LDA predicts that BiTi3 (space group No. 140) (remark: doubtful: it includes the strain energy of another functional's geometry) has a ΔE_f of -0.12 eV per atom.
MACE-MPA-0 (machine-learned potential) predicts that Cu8As (space group I4/mmm) has a ΔE_f of 0.02 eV per atom.
r2SCAN predicts that SnSrO2 (space group No. 59) has a ΔE_f of -2.18 eV per atom.
r²SCAN+SOC gives AuMg2Ba (space group No. 160) (remark: doubtful: it includes the strain energy of another functional's geometry) a ΔE_f of -0.42 eV per atom.
PBEsol predicts that Mo3Ti3Ge2Si (space group No. 189) has a ΔE_f of -0.57 eV per atom.
HSE06 predicts that Ga2CuSc2 (space group No. 127) (remark: doubtful: it includes the strain energy of another functional's geometry) has a ΔE_f of -0.56 eV per atom.
r2SCAN predicts that RhCo2Al4 (space group R-3m) has a ΔE_f of -0.58 eV per atom.
HSE06 predicts that TiSiNbGe3 (space group No. 5) (remark: doubtful: it includes the strain energy of another functional's geometry) has a ΔE_f of -0.45 eV per atom.